Relaxed structures from a DFT study of an O vacancy near the interface of Al2O3 on As-terminated GaAs(001)

They can include metastable forms and reference structures, such as a clean host or a free molecule. Learned potentials proposed many of the starting structures, and made any amorphous part.

A reaction's end (Al56As56Ga48H6O77, charge +2), relaxed in r2SCAN:
243
Lattice="11.3358 0 0 0 11.3358 0 -0.0883 -0.3394 31.3893" pbc="T T T"
As 10.142 4.011 0.23
As 3.611 3.539 0.285
As 1.144 6.542 0.314
As 7.517 7.329 0.348
As 0.866 0.396 0.397
H 11.305 5.257 0.435
As 10.314 10.02 0.575
As 4.838 10.149 0.747
As 6.541 0.576 0.943
Ga 8.488 5.406 1.576
Ga 11.282 2.461 1.732
Ga 2.711 5.272 1.728
Ga 5.341 2.663 1.763
Ga 0.029 8.065 1.832
Ga 5.871 8.194 1.908
Ga 2.753 11.016 1.911
Ga 8.555 10.921 2.097
As 7.048 3.945 3.03
As 4.224 6.75 3.082
As 1.352 3.859 3.234
As 9.852 6.713 3.208
As 4.119 1.16 3.316
As 9.905 1.166 3.307
As 1.44 9.479 3.272
As 7.132 9.536 3.485
Ga 5.642 5.337 4.527
Ga 8.408 2.584 4.619
Ga 11.27 5.29 4.622
Ga 0.005 10.976 4.645
Ga 2.738 2.535 4.745
Ga 2.861 8.073 4.655
Ga 5.602 11.04 4.694
Ga 8.54 8.074 4.78
As 4.242 3.957 6.032
As 1.394 6.689 6.033
As 1.367 1.052 6.103
As 7.048 1.122 6.05
As 9.847 3.924 6.067
As 7.024 6.68 6.069
As 4.208 9.563 6.062
As 9.946 9.567 6.087
Ga 8.481 10.999 7.449
Ga 5.627 2.525 7.467
Ga 11.265 2.475 7.477
Ga 2.811 5.32 7.484
Ga 8.447 5.306 7.513
Ga 0.018 8.128 7.477
Ga 5.636 8.15 7.469
Ga 2.798 10.972 7.505
As 4.229 1.087 8.87
As 9.871 1.06 8.893
As 1.374 3.889 8.866
As 7.033 3.897 8.912
As 9.891 6.736 8.873
As 4.213 6.753 8.886
As 1.397 9.539 8.905
As 7.065 9.574 8.852
Ga 2.799 2.491 10.296
Ga 8.453 2.467 10.31
Ga 5.629 5.343 10.304
Ga 11.292 5.298 10.297
Ga 8.472 8.149 10.284
Ga 2.816 8.151 10.338
Ga 11.287 10.946 10.291
Ga 5.669 11.011 10.272
As 1.383 1.032 11.656
As 7.072 1.056 11.741
As 4.218 3.935 11.699
As 9.832 3.906 11.71
As 1.381 6.699 11.707
As 7.068 6.735 11.713
As 4.267 9.603 11.679
As 9.853 9.551 11.72
Ga 11.251 2.415 13.025
Ga 5.676 2.549 13.098
Ga 11.254 8.083 13.094
Ga 5.693 8.207 13.096
Ga 2.858 11.018 13.087
Ga 2.798 5.313 13.163
Ga 8.424 5.303 13.195
Ga 8.473 10.958 13.198
As 1.337 3.77 14.414
As 1.384 9.547 14.364
As 4.239 1.192 14.473
As 4.271 6.833 14.499
As 9.892 1.07 14.555
As 9.866 6.699 14.592
As 7.023 9.568 14.641
As 7.013 3.888 14.663
Ga 0.138 11.023 15.847
Ga 11.185 5.041 15.866
Ga 2.766 8.23 15.867
Ga 5.604 11.136 15.928
Ga 2.763 2.5 15.971
Ga 5.443 5.292 16.004
Ga 8.508 2.446 16.08
Ga 8.542 8.205 16.073
As 1.826 6.117 16.938
As 10.332 9.379 17.15
As 3.671 10.199 17.187
As 1.834 0.631 17.383
As 3.616 4.381 17.407
As 7.06 0.988 17.522
As 10.164 3.544 17.471
As 7.113 6.616 17.454
H 6.028 2.092 17.771
H 4.091 6.867 18.226
H 4.179 7.615 18.242
H 1.394 6.401 18.36
Al 8.782 5.173 18.57
Al 10.042 9.837 19.441
Al 4.22 10.185 19.6
O 9.76 6.112 19.694
Al 6.608 7.106 19.738
O 10.918 8.332 20.041
O 5.32 0.272 20.102
O 8.19 4.352 20.142
O 8.402 10.122 20.069
O 2.257 7.528 20.24
O 2.515 10.387 20.164
Al 7.264 0.109 20.305
O 2.731 2.001 20.262
Al 1.464 0.597 20.428
O 5.48 3.263 20.42
Al 1.205 9.088 20.402
O 0.024 10.685 20.429
O 8.253 1.596 20.549
O 5.183 6.308 20.482
Al 4.447 1.796 20.574
O 0.261 1.992 20.608
O 0.391 4.664 20.621
Al 4.031 7.733 20.613
Al 7.25 3.071 20.806
O 2.871 4.699 20.803
Al 1.598 5.948 20.79
O 7.809 7.707 20.833
Al 1.556 3.293 20.93
Al 9.924 4.759 20.928
Al 9.654 7.415 20.956
Al 4.605 4.732 21.149
Al 9.99 1.66 21.28
Al 7.886 9.216 21.884
O 9.699 3.273 22.057
O 7.231 10.905 22.118
O 9.776 6.049 22.183
O 9.616 8.919 22.18
O 1.095 9.097 22.181
O 1.773 0.64 22.295
O 4.409 1.696 22.348
O 3.806 7.717 22.402
Al 10.949 10.142 22.391
O 10.143 0.421 22.514
O 1.353 6.396 22.511
O 7.022 2.907 22.586
O 1.501 3.464 22.883
O 4.871 4.53 22.86
Al 3.405 0.396 23.03
Al 2.121 7.942 22.99
O 4.133 10.24 23.013
O 6.703 8.521 23.175
Al 4.954 8.799 23.254
Al 5.461 2.611 23.441
Al 8.579 3.064 23.413
Al 1.361 1.825 23.571
Al 1.34 5.079 23.685
Al 7.527 0.225 23.752
Al 9.555 5.937 23.898
O 8.642 1.558 24.245
O 11.22 10.349 24.201
O 6.024 0.934 24.365
O 8.515 4.511 24.37
Al 10.057 0.421 24.527
O 2.753 1.151 24.51
O 8.769 7.385 24.471
O -0.024 1.824 24.607
Al 4.627 5.062 24.588
O 11.123 5.373 24.642
O 2.789 5.6 24.587
O 8.667 10.421 24.576
O 2.089 8.478 24.669
Al 6.752 7.667 24.828
O 4.947 8.233 24.936
O 4.998 3.329 24.958
O 6.302 5.933 25.033
Al 9.135 8.892 25.34
Al 0.804 9.515 25.387
Al 7.518 4.889 25.831
Al 3.513 8.997 25.798
Al 5.63 0.364 25.999
O 4.264 10.595 25.98
Al 2.868 0.538 26.186
O 7.592 8.511 26.279
O 10.751 8.747 26.292
Al 0.01 1.991 26.372
Al 10.847 5.134 26.446
Al 2.755 6.041 26.359
O 1.915 10.349 26.406
O 10.319 0.542 26.521
O 4.162 5.036 26.506
O 9.012 5.597 26.627
Al 4.756 3.388 26.727
O 1.718 1.862 26.845
O 7.007 0.064 26.939
O 4.485 1.523 26.85
O 10.66 3.48 26.974
O 6.591 3.84 26.983
O 1.154 5.629 26.958
O 3.187 7.682 26.974
Al 7.738 8.389 28.001
Al 11.142 8.695 28.101
Al 10.345 0.336 28.284
O 3.768 3.147 28.447
Al 8.856 5.63 28.402
O 7.459 6.722 28.53
Al 6.961 0.13 28.65
Al 1.772 2.372 28.578
O 9.434 8.611 28.627
Al 4.469 1.392 28.748
Al 6.849 3.561 28.741
O 10.571 5.511 28.688
O 1.056 7.623 28.7
O 0.206 10.354 28.68
O 11.195 1.795 28.785
Al 2.982 7.71 28.765
Al 10.585 3.554 28.947
O 8.545 3.973 28.932
Al 1.071 5.746 28.872
O 5.165 -0.241 29.012
O 6.265 1.928 29.018
O 8.82 0.037 29.142
O 2.683 0.892 29.095
O 1.091 3.909 29.131
O 2.924 5.905 29.113
O 7.137 9.529 29.237
O 4.868 7.788 29.301
O 5.693 4.845 29.419
O 2.961 9.429 29.388
Al 3.926 4.491 29.642
Al 1.77 10.747 29.55
Al 4.776 9.544 29.74
Al 6.121 6.561 29.753
Al 8.829 9.739 29.951
H 6.833 0.396 30.876

A reaction's end (Al56As56Ga48H6O77, charge +2), relaxed in r2SCAN:
243
Lattice="11.3358 0 0 0 11.3358 0 -0.0883 -0.3394 31.3893" pbc="T T T"
As 10.127 4.026 0.226
As 3.597 3.553 0.282
As 1.134 6.562 0.308
As 7.501 7.343 0.345
As 0.851 0.408 0.393
H 11.287 5.273 0.421
As 10.3 10.031 0.573
As 4.821 10.162 0.744
As 6.525 0.588 0.939
Ga 8.476 5.421 1.575
Ga 11.267 2.479 1.731
Ga 2.698 5.291 1.723
Ga 5.327 2.676 1.761
Ga 0.016 8.076 1.831
Ga 5.855 8.207 1.906
Ga 2.736 11.028 1.91
Ga 8.541 10.934 2.094
As 7.033 3.96 3.028
As 4.21 6.766 3.083
As 1.341 3.877 3.23
As 9.838 6.728 3.21
As 4.103 1.173 3.314
As 9.889 1.182 3.303
As 1.421 9.495 3.272
As 7.116 9.551 3.483
Ga 5.628 5.355 4.526
Ga 8.393 2.6 4.619
Ga 11.259 5.305 4.622
Ga 11.321 10.995 4.645
Ga 2.724 2.552 4.743
Ga 2.844 8.09 4.655
Ga 5.587 11.055 4.694
Ga 8.525 8.091 4.781
As 4.232 3.97 6.032
As 1.384 6.701 6.035
As 1.355 1.067 6.1
As 7.037 1.135 6.051
As 9.837 3.936 6.067
As 7.013 6.695 6.072
As 4.196 9.577 6.062
As 9.928 9.587 6.088
Ga 5.614 2.541 7.469
Ga 11.252 2.488 7.481
Ga 2.8 5.333 7.489
Ga 8.434 5.321 7.512
Ga 0.002 8.146 7.471
Ga 5.624 8.168 7.471
Ga 2.784 10.988 7.505
Ga 8.463 11.017 7.461
As 4.223 1.093 8.87
As 9.864 1.073 8.903
As 1.371 3.893 8.871
As 7.029 3.906 8.914
As 4.21 6.763 8.89
As 9.886 6.752 8.868
As 1.384 9.55 8.902
As 7.052 9.583 8.866
Ga 2.794 2.493 10.303
Ga 8.442 2.485 10.324
Ga 11.28 5.317 10.287
Ga 5.628 5.358 10.308
Ga 2.799 8.161 10.334
Ga 8.468 8.161 10.289
Ga 5.648 11.02 10.289
Ga 11.277 10.956 10.3
As 1.382 1.029 11.669
As 7.072 1.051 11.746
As 4.22 3.939 11.694
As 9.834 3.939 11.708
As 1.379 6.701 11.708
As 7.072 6.747 11.722
As 4.233 9.606 11.692
As 9.854 9.554 11.733
Ga 11.246 2.444 13.008
Ga 5.672 2.551 13.088
Ga 11.252 8.084 13.104
Ga 5.674 8.216 13.086
Ga 2.818 11.003 13.135
Ga 2.795 5.315 13.161
Ga 8.431 5.331 13.221
Ga 8.47 10.962 13.216
As 1.35 3.769 14.416
As 1.378 9.479 14.445
As 9.928 1.083 14.525
As 4.232 1.192 14.463
As 4.28 6.815 14.498
As 7.03 3.879 14.642
As 9.907 6.709 14.642
As 7.003 9.552 14.635
Ga 5.622 -0.165 15.915
Ga 11.237 5.037 15.902
Ga 2.838 8.2 15.935
Ga 0.124 11.004 15.869
Ga 2.773 2.494 15.975
Ga 5.453 5.251 15.979
Ga 8.531 2.447 16.057
Ga 8.518 8.189 16.087
As 1.918 6.076 17
As 9.668 10.031 17.13
As 3.686 10.221 17.186
As 1.828 0.624 17.383
As 3.68 4.337 17.427
As 7.103 6.547 17.433
As 7.03 1.083 17.513
As 10.191 3.523 17.472
H 5.971 2.194 17.677
H 6.307 9.284 18.19
H 6.891 9.755 18.208
H 1.436 6.304 18.416
Al 8.783 5.135 18.554
Al 10.013 9.863 19.445
Al 4.198 10.17 19.59
O 9.757 6.096 19.669
Al 6.588 7.06 19.704
O 10.894 8.345 19.935
O 5.303 0.256 20.107
O 8.18 4.345 20.137
O 8.382 10.136 20.131
O 2.238 7.519 20.224
O 2.491 10.375 20.155
Al 7.234 0.12 20.346
O 2.717 1.988 20.262
Al 1.451 0.588 20.431
O 5.467 3.255 20.42
O 5.141 6.301 20.441
Al 1.182 9.079 20.383
O 0.006 10.68 20.437
O 8.236 1.595 20.567
Al 4.434 1.786 20.569
O 0.247 1.981 20.613
O 0.377 4.652 20.618
Al 4.009 7.735 20.607
Al 7.235 3.072 20.807
O 2.853 4.681 20.79
Al 1.589 5.933 20.775
O 7.786 7.704 20.782
Al 1.541 3.282 20.929
Al 9.913 4.754 20.922
Al 9.638 7.414 20.904
Al 4.584 4.723 21.136
Al 9.975 1.657 21.288
Al 7.874 9.215 21.857
O 9.688 3.274 22.06
O 9.612 8.9 22.139
O 7.197 10.901 22.143
O 9.759 6.058 22.157
O 1.062 9.068 22.16
O 1.762 0.627 22.296
O 4.399 1.692 22.344
O 3.791 7.713 22.393
Al 10.932 10.133 22.383
O 10.125 0.412 22.516
O 1.346 6.384 22.496
O 7.007 2.914 22.589
O 4.854 4.539 22.848
O 1.492 3.455 22.879
Al 3.398 0.391 23.029
Al 2.105 7.932 22.979
O 4.119 10.233 23.008
O 6.692 8.501 23.149
Al 4.946 8.793 23.24
Al 5.447 2.608 23.441
Al 8.565 3.064 23.414
Al 1.352 1.818 23.569
Al 1.33 5.073 23.675
Al 7.511 0.224 23.766
Al 9.544 5.943 23.874
O 8.63 1.557 24.245
O 11.203 10.335 24.191
O 6.008 0.939 24.37
O 8.507 4.518 24.362
Al 10.045 0.415 24.521
O 2.745 1.149 24.507
O 8.763 7.389 24.459
O -0.035 1.816 24.602
Al 4.613 5.065 24.579
O 11.11 5.374 24.624
O 2.774 5.602 24.581
O 8.657 10.417 24.575
O 2.078 8.479 24.655
Al 6.745 7.665 24.813
O 4.941 8.236 24.925
O 4.977 3.333 24.951
O 6.292 5.934 25.023
Al 9.127 8.888 25.34
Al 0.792 9.51 25.381
Al 7.509 4.894 25.825
Al 3.504 8.997 25.786
Al 5.613 0.366 26.002
O 4.25 10.595 25.978
Al 2.853 0.538 26.184
O 7.581 8.507 26.271
O 10.741 8.745 26.289
Al -0.006 1.99 26.367
Al 10.832 5.135 26.427
Al 2.739 6.042 26.354
O 1.899 10.35 26.396
O 10.305 0.54 26.517
O 4.149 5.042 26.498
O 9.002 5.603 26.622
Al 4.741 3.392 26.721
O 4.469 1.525 26.847
O 1.703 1.863 26.84
O 6.994 0.062 26.934
O 1.134 5.634 26.948
O 10.646 3.484 26.963
O 6.578 3.844 26.973
O 3.173 7.686 26.964
Al 7.724 8.393 27.995
Al 11.128 8.7 28.098
Al 10.33 0.339 28.281
O 3.759 3.153 28.439
Al 8.845 5.636 28.398
O 7.447 6.727 28.526
Al 6.947 0.134 28.646
Al 1.753 2.374 28.574
O 9.419 8.617 28.622
Al 4.455 1.398 28.745
Al 6.836 3.566 28.732
O 10.557 5.514 28.695
O 1.043 7.627 28.692
O 0.193 10.359 28.677
O 11.178 1.8 28.777
Al 2.967 7.715 28.757
Al 10.57 3.561 28.943
O 8.531 3.977 28.923
Al 1.055 5.75 28.864
O 5.15 -0.236 29.007
O 6.252 1.933 29.01
O 8.805 0.041 29.139
O 2.668 0.898 29.092
O 1.077 3.913 29.123
O 2.909 5.909 29.099
O 7.121 9.533 29.231
O 4.853 7.793 29.295
O 5.681 4.852 29.412
O 2.945 9.435 29.381
Al 3.913 4.498 29.634
Al 1.755 10.752 29.55
Al 6.108 6.568 29.749
Al 4.76 9.549 29.737
Al 8.812 9.742 29.949
H 6.815 0.409 30.871

A reaction's end (Al56As56Ga48H6O77, charge +2), relaxed in r2SCAN:
243
Lattice="11.3358 0 0 0 11.3358 0 -0.0883 -0.3394 31.3893" pbc="T T T"
As 10.133 4.029 0.221
As 3.593 3.548 0.285
As 1.146 6.572 0.291
As 7.508 7.355 0.336
As 0.854 0.414 0.383
H 11.296 5.279 0.408
As 10.304 10.039 0.572
As 4.824 10.175 0.736
As 6.529 0.599 0.921
Ga 8.485 5.437 1.566
Ga 11.273 2.495 1.726
Ga 2.703 5.306 1.707
Ga 5.333 2.687 1.751
Ga 0.025 8.092 1.812
Ga 5.86 8.226 1.898
Ga 2.737 11.047 1.902
Ga 8.542 10.953 2.08
As 7.031 3.986 3.011
As 4.209 6.789 3.065
As 1.342 3.904 3.217
As 9.843 6.753 3.193
As 4.103 1.196 3.301
As 9.885 1.204 3.288
As 1.42 9.516 3.259
As 7.116 9.577 3.47
Ga 5.626 5.386 4.509
Ga 8.391 2.63 4.599
Ga 11.26 5.336 4.605
Ga 2.845 8.118 4.636
Ga 11.32 11.022 4.628
Ga 2.725 2.583 4.726
Ga 5.586 11.085 4.677
Ga 8.528 8.121 4.763
As 7.027 1.176 6.031
As 4.222 4.012 6.013
As 9.827 3.977 6.043
As 1.376 6.742 6.016
As 7.004 6.737 6.05
As 4.184 9.618 6.038
As 1.344 1.109 6.078
As 9.919 9.626 6.071
Ga 5.606 2.587 7.446
Ga -0.005 8.19 7.45
Ga 5.611 8.216 7.444
Ga 8.454 11.063 7.439
Ga 11.242 2.535 7.455
Ga 2.791 5.381 7.468
Ga 8.425 5.364 7.486
Ga 2.775 11.034 7.478
As 4.201 1.152 8.842
As 1.349 3.953 8.846
As 9.868 6.804 8.841
As 7.026 9.643 8.837
As 9.846 1.133 8.878
As 7.012 3.963 8.887
As 4.19 6.825 8.865
As 1.368 9.609 8.876
Ga 8.439 8.214 10.247
Ga 8.427 2.548 10.297
Ga 2.774 2.559 10.271
Ga 5.613 5.424 10.273
Ga 11.261 5.375 10.267
Ga 2.78 8.227 10.31
Ga 11.262 11.019 10.267
Ga 5.629 11.091 10.261
As 1.353 1.109 11.636
As 7.039 1.138 11.719
As 4.194 4.019 11.653
As 9.799 4.013 11.691
As 1.35 6.777 11.681
As 7.051 6.809 11.693
As 9.811 9.625 11.675
As 4.212 9.682 11.664
Ga 11.216 2.518 12.983
Ga 11.184 8.15 13.048
Ga 5.655 8.287 13.046
Ga 5.659 2.668 13.061
Ga 2.78 5.395 13.124
Ga 2.802 11.098 13.093
Ga 8.397 5.401 13.218
Ga 8.439 11.032 13.162
As 1.298 9.584 14.343
As 4.221 1.309 14.42
As 1.316 3.87 14.368
As 9.855 1.169 14.484
As 4.277 6.887 14.461
As 9.852 6.805 14.625
As 6.997 9.614 14.594
As 6.98 3.985 14.669
Ga 5.663 -0.059 15.827
Ga 2.751 8.271 15.775
Ga 0.072 11.113 15.795
Ga 2.755 2.633 15.923
Ga 11.188 5.123 15.856
Ga 8.475 2.519 16.055
Ga 5.459 5.419 16.055
Ga 8.462 8.263 16.12
As 1.852 6.205 16.926
As 3.581 10.39 16.89
As 9.719 10.057 17.12
As 1.755 0.771 17.282
As 10.146 3.606 17.425
As 3.613 4.475 17.411
As 7.008 1.075 17.533
As 7.078 6.724 17.581
H 5.925 2.161 17.721
H 1.386 6.527 18.318
Al 8.777 5.196 18.616
Al 3.686 9.65 19.092
Al 9.972 9.824 19.444
O 9.876 6.014 19.719
Al 6.549 7.325 19.9
O 10.827 8.309 19.9
O 2.25 10.251 19.942
O 8.329 9.98 20.092
O 2.736 1.88 20.242
O 8.248 4.284 20.155
O 2.09 7.366 20.272
Al 7.364 0.054 20.417
O 5.475 0.317 20.416
Al 1.407 0.495 20.418
O 5.511 3.26 20.427
O 5.12 6.308 20.443
Al 1.074 8.941 20.395
Al 3.899 7.654 20.515
O 11.213 10.667 20.508
O 8.324 1.539 20.56
Al 4.44 1.846 20.612
O 0.281 1.912 20.634
O 0.419 4.517 20.649
H 5.932 8.729 20.61
Al 7.288 3.017 20.803
O 2.904 4.582 20.853
Al 1.593 5.789 20.864
O 7.939 7.487 20.924
Al 1.592 3.177 20.961
Al 9.961 4.669 20.95
Al 9.711 7.323 20.967
H 5.223 -0.222 21.225
Al 4.646 4.739 21.161
Al 10.023 1.593 21.322
Al 7.878 9.085 21.848
O 9.725 3.202 22.096
O 9.888 5.966 22.207
O 9.635 8.857 22.178
O 1.033 9.003 22.162
O 7.334 10.836 22.181
O 1.806 0.52 22.274
O 3.758 7.788 22.318
O 4.348 1.757 22.382
Al 10.915 10.103 22.412
O 10.153 0.401 22.597
O 7.046 2.832 22.581
O 1.38 6.282 22.569
O 4.402 10.338 22.671
O 1.525 3.354 22.913
O 4.934 4.542 22.873
Al 3.449 0.352 23.018
Al 2.09 7.867 22.971
Al 4.984 8.798 23.146
O 6.726 8.453 23.177
Al 5.486 2.591 23.449
Al 8.593 3.001 23.439
Al 1.352 1.704 23.567
Al 1.355 4.967 23.741
Al 7.564 0.168 23.806
Al 9.585 5.871 23.908
O 11.254 10.315 24.214
O 6.029 0.891 24.349
O 8.646 1.519 24.314
O 8.507 4.467 24.369
O 2.743 1.023 24.503
O 8.802 7.322 24.475
Al 10.072 0.375 24.576
O -0.005 1.773 24.634
Al 4.647 5.028 24.606
O 2.807 5.527 24.621
O 2.111 8.476 24.627
O 8.704 10.372 24.63
O 11.136 5.283 24.678
Al 6.735 7.632 24.812
O 4.918 8.225 24.841
O 4.994 3.288 24.962
O 6.3 5.907 25.061
Al 9.147 8.82 25.347
Al 0.818 9.47 25.4
Al 7.526 4.856 25.837
Al 3.518 8.939 25.779
O 4.265 10.547 25.897
Al 5.625 0.323 25.981
Al 2.868 0.476 26.198
O 7.581 8.454 26.267
O 10.768 8.692 26.295
Al 0.022 1.949 26.393
Al 2.774 5.973 26.393
O 1.936 10.276 26.439
O 10.338 0.497 26.545
O 4.194 4.992 26.533
Al 10.853 5.086 26.482
O 9.016 5.551 26.635
Al 4.768 3.338 26.735
O 4.476 1.464 26.842
O 7.001 0.015 26.916
O 1.731 1.811 26.857
O 10.663 3.43 27.001
O 6.602 3.79 26.979
O 1.168 5.574 26.973
O 3.207 7.633 26.959
Al 7.737 8.346 27.991
Al 11.145 8.656 28.105
Al 10.352 0.295 28.306
O 3.788 3.102 28.444
Al 8.858 5.591 28.407
O 7.461 6.683 28.53
Al 6.963 0.084 28.629
Al 1.771 2.326 28.596
O 9.432 8.573 28.621
Al 4.473 1.349 28.745
Al 6.855 3.52 28.74
O 10.579 5.476 28.676
O 1.068 7.586 28.686
O 0.21 10.311 28.694
O 11.208 1.751 28.805
Al 2.986 7.677 28.756
O 8.546 3.936 28.939
Al 1.079 5.71 28.884
O 5.164 -0.287 28.982
O 6.268 1.883 29.002
Al 10.59 3.514 28.968
O 8.813 -0.004 29.136
O 2.693 0.853 29.107
O 1.099 3.87 29.143
O 2.935 5.868 29.09
O 7.131 9.492 29.219
O 4.867 7.755 29.296
O 5.704 4.809 29.422
O 2.961 9.393 29.386
Al 3.934 4.457 29.632
Al 1.772 10.71 29.563
Al 4.776 9.51 29.738
Al 6.122 6.53 29.752
Al 8.816 9.695 29.951
H 6.812 0.418 30.853

A reaction's end (Al56As56Ga48H6O77, charge +2), relaxed in r2SCAN:
243
Lattice="11.3358 0 0 0 11.3358 0 -0.0883 -0.3394 31.3893" pbc="T T T"
As 10.127 4.029 0.229
As 3.603 3.558 0.281
As 1.132 6.561 0.311
As 7.499 7.338 0.342
As 0.848 0.403 0.395
H 11.288 5.274 0.427
As 10.296 10.027 0.569
As 4.82 10.157 0.749
As 6.525 0.585 0.942
Ga 8.474 5.421 1.578
Ga 11.269 2.475 1.729
Ga 2.701 5.29 1.725
Ga 5.329 2.674 1.762
Ga 0.014 8.077 1.833
Ga 5.859 8.203 1.907
Ga 2.737 11.026 1.911
Ga 8.542 10.931 2.095
As 7.038 3.955 3.031
As 4.215 6.762 3.087
As 1.345 3.873 3.231
As 9.841 6.724 3.213
As 4.106 1.17 3.316
As 9.893 1.177 3.304
As 1.425 9.49 3.275
As 7.12 9.546 3.485
Ga 5.635 5.351 4.529
Ga 8.4 2.595 4.622
Ga 11.265 5.3 4.623
Ga -0.008 10.991 4.647
Ga 2.73 2.549 4.745
Ga 2.85 8.087 4.658
Ga 5.592 11.051 4.696
Ga 8.53 8.088 4.784
As 4.242 3.963 6.035
As 1.394 6.694 6.039
As 1.364 1.061 6.103
As 7.046 1.127 6.054
As 9.848 3.929 6.071
As 7.023 6.688 6.076
As 4.205 9.57 6.066
As 9.938 9.581 6.091
Ga 5.626 2.534 7.472
Ga 11.264 2.481 7.486
Ga 2.814 5.328 7.492
Ga 8.447 5.315 7.516
Ga 0.014 8.14 7.472
Ga 5.635 8.161 7.474
Ga 2.795 10.982 7.509
Ga 8.475 11.01 7.464
As 4.238 1.085 8.874
As 9.878 1.064 8.908
As 1.389 3.885 8.875
As 7.045 3.897 8.917
As 9.903 6.744 8.874
As 4.225 6.754 8.897
As 1.397 9.542 8.906
As 7.068 9.573 8.869
Ga 2.812 2.487 10.309
Ga 8.459 2.477 10.327
Ga 11.303 5.31 10.291
Ga 5.649 5.35 10.313
Ga 2.813 8.155 10.338
Ga 8.486 8.153 10.294
Ga 11.293 10.946 10.306
Ga 5.665 11.01 10.29
As 1.4 1.021 11.672
As 7.094 1.038 11.747
As 4.246 3.929 11.703
As 9.855 3.932 11.71
As 1.402 6.691 11.719
As 7.096 6.735 11.729
As 9.871 9.543 11.743
As 4.251 9.596 11.693
Ga 11.262 2.434 13.008
Ga 5.699 2.535 13.093
Ga 11.273 8.073 13.114
Ga 5.69 8.202 13.085
Ga 2.839 10.997 13.136
Ga 2.835 5.317 13.171
Ga 8.459 5.318 13.23
Ga 8.488 10.954 13.224
As 1.39 3.749 14.407
As 1.405 9.467 14.443
As 9.954 1.073 14.535
As 4.256 1.181 14.465
As 4.328 6.8 14.52
As 7.061 3.864 14.645
As 7.01 9.546 14.635
As 9.916 6.71 14.666
Ga -0.02 5.04 15.885
Ga 2.886 8.215 15.931
Ga 0.154 10.987 15.868
Ga 5.623 11.148 15.927
Ga 2.812 2.487 15.983
Ga 5.539 5.256 16.015
Ga 8.543 2.43 16.059
Ga 8.488 8.198 16.117
As 1.975 6.082 16.999
As 9.698 10.016 17.13
As 3.694 10.218 17.212
As 1.847 0.621 17.374
As 3.726 4.331 17.427
As 7.053 1.051 17.515
As 10.264 3.475 17.494
As 7.09 6.582 17.529
H 6.004 2.168 17.693
Al 9.123 5.439 18.1
H 6.659 9.786 18.235
H 1.482 6.306 18.412
H 6.371 9.119 18.419
Al 10.007 9.861 19.45
O 9.663 6.094 19.635
Al 4.192 10.128 19.635
O 10.912 8.328 19.927
Al 6.999 6.329 20.039
O 5.281 0.259 20.099
O 8.377 10.167 20.126
O 2.472 10.411 20.149
O 2.273 7.521 20.228
Al 7.213 0.16 20.314
O 2.67 2 20.271
Al 1.417 0.604 20.417
O 5.392 3.23 20.443
Al 1.212 9.079 20.379
O -0.01 10.684 20.43
O 8.166 1.704 20.519
O 7.766 4.738 20.546
O 5.226 6.231 20.493
Al 4.384 1.759 20.582
O 0.199 2.005 20.584
O 0.333 4.698 20.599
Al 4.112 7.704 20.582
O 2.814 4.684 20.78
Al 1.581 5.959 20.781
O 7.842 7.657 20.84
Al 7.137 3.153 20.892
Al 1.492 3.307 20.912
Al 9.854 4.81 20.907
Al 9.67 7.468 20.947
Al 9.921 1.692 21.249
Al 4.535 4.704 21.161
Al 7.862 9.227 21.817
O 9.588 3.32 21.985
O 9.62 8.957 22.126
O 7.19 10.931 22.118
O 9.828 6.101 22.151
O 1.064 9.084 22.152
O 1.695 0.63 22.293
O 4.348 1.642 22.357
O 3.82 7.673 22.382
Al 10.945 10.19 22.36
O 10.093 0.459 22.487
O 1.353 6.403 22.502
O 6.946 2.856 22.646
O 1.446 3.47 22.862
O 4.798 4.492 22.867
Al 3.323 0.359 23.03
Al 2.132 7.954 22.955
O 6.686 8.535 23.14
O 4.018 10.188 23.053
Al 4.936 8.79 23.222
Al 8.524 3.073 23.406
Al 5.387 2.548 23.473
Al 1.317 1.836 23.563
Al 1.319 5.089 23.672
Al 7.496 0.233 23.751
Al 9.548 5.958 23.863
O 8.611 1.573 24.247
O 11.206 10.384 24.169
O 8.5 4.537 24.337
O 5.981 0.904 24.382
O 8.751 7.399 24.435
Al 10.025 0.437 24.521
O 2.7 1.146 24.505
O -0.067 1.85 24.599
Al 4.593 5.045 24.583
O 11.101 5.384 24.624
O 2.761 5.587 24.591
O 2.07 8.485 24.643
O 8.651 10.435 24.566
Al 6.734 7.668 24.794
O 4.941 8.237 24.913
O 4.942 3.31 24.97
O 6.279 5.93 25.004
Al 9.11 8.899 25.32
Al 0.782 9.527 25.351
Al 7.499 4.9 25.81
Al 3.501 8.984 25.764
Al 5.592 0.343 26.016
O 4.22 10.586 25.995
Al 2.826 0.537 26.186
O 7.572 8.507 26.255
O 10.728 8.76 26.26
Al -0.021 2.005 26.364
Al 10.822 5.143 26.426
Al 2.732 6.039 26.356
O 1.857 10.365 26.397
O 10.288 0.557 26.515
O 4.146 5.043 26.507
O 8.99 5.608 26.611
Al 4.727 3.388 26.733
O 1.687 1.876 26.841
O 6.976 0.044 26.945
O 4.453 1.515 26.856
O 1.125 5.636 26.948
O 10.632 3.495 26.967
O 6.574 3.848 26.965
O 3.166 7.686 26.955
Al 7.716 8.406 27.981
Al 11.124 8.714 28.071
Al 10.319 0.35 28.278
O 3.751 3.157 28.442
Al 8.833 5.645 28.387
O 7.439 6.739 28.518
Al 1.734 2.379 28.576
O 9.415 8.628 28.601
Al 6.937 0.136 28.655
Al 4.442 1.4 28.748
Al 6.83 3.571 28.725
O 10.545 5.526 28.687
O 1.032 7.637 28.679
Al 2.957 7.723 28.746
O 0.179 10.368 28.675
O 11.165 1.81 28.782
Al 10.557 3.572 28.939
O 8.524 3.987 28.922
Al 1.044 5.759 28.857
O 5.141 -0.229 29.026
O 6.244 1.939 29.006
O 8.797 0.049 29.142
O 2.653 0.904 29.093
O 1.065 3.922 29.124
O 2.898 5.917 29.096
O 7.12 9.535 29.231
O 4.844 7.799 29.293
O 5.675 4.86 29.404
O 2.934 9.439 29.381
Al 1.742 10.756 29.545
Al 3.906 4.507 29.63
Al 6.103 6.576 29.741
Al 4.746 9.552 29.741
Al 8.814 9.744 29.937
H 6.816 0.407 30.875
